Computed values

Compound  Space group  Case  Theory  Remark  Result
Sn5S6  C2/m  (010) surface, 11.2 Å film  BEEF-vdW  -  CBM depth below vacuum 4.54 eV
Ag2Au  Fddd  Cu_Ag (next to 8 Ag and 4 Au), 1 in every 16 substituted  r2SCAN meta-GGA  -  energy of substitution 0.32 eV
SrReF6  Fm-3m  (001) surface, 13.0 Å film  r2SCAN+rVV10  -  CBM depth below vacuum 3.51 eV
Sn3Mg4Ca  P4/mmm  Cd_Mg, 12.5% Cd-doped  HSE06 hybrid DFT  -  near-Fermi-level density of states (DOS, window half-width ≈ 0.4 eV) 0.170 states/eV per atom
GaIn3MgBa  P3m1  -  HSE06 hybrid DFT  doubtful: it includes the strain energy of another functional's geometry  E_f -0.32 eV per atom
FeLaF6 (001) surface  Fm-3m  4.3 Å thick  HSE06 hybrid DFT  -  magnetic moment per atom 0.62 μB per atom
MoTi2Si2  P4/mbm  -  r2SCAN+rVV10  -  near-Fermi-level density of states (DOS, window half-width ≈ 0.4 eV) 0.450 states/eV per atom
ZnMgSe2  Pmn2_1  -  DFT (PBEsol)  -  electron effective mass m* 0.14 mₑ
TeO3  R-3c  Zr_Te, 1 in every 8 substituted  vdW-DF-cx  doubtful: it includes the strain energy of another functional's geometry  energy of substitution -4.09 eV
ZnPd8Mg2  Cmmm  Li_Mg, 1 in every 6 substituted  DFT (PBEsol)  -  energy of substitution 0.98 eV
Al3In2P4Sb (11-20) surface  R3m  6.1 Å thick  sX-LDA  doubtful: it includes the strain energy of another functional's geometry  E_surf 0.86 J m⁻²
AgCuCd2Ti8  Pmm2  -  DFT (PBEsol)  -  incompressibility 116 GPa